LDA gives Ca3VCAs2 (P-6m2) a DOS near EF (about ±0.2 eV) of 0.671 states/eV per atom, a spin polarisation near the Fermi level of 11.87 % and a largest on-site spin moment of 1.409 Bohr magnetons.
PBE gives MnP-type palladium monogermanide (Pnma, orthorhombic) (+3.6% shear, axes [100] and [001]) a DOS near EF (about ±0.2 eV) of 0.267 states/eV per atom, a total energy per atom referenced to zero strain of 5.179 meV/atom and a shearing stress (τ) of 2.730 GPa.